DFT results

Compound; Functional; Remark; Reaction energy (each species adsorbed separately) [eV]
the reaction CHNH2* → CHNH* + H* on Co(0001); optB88-vdW//rev-vdW-DF2; not checked against measurements; -0.49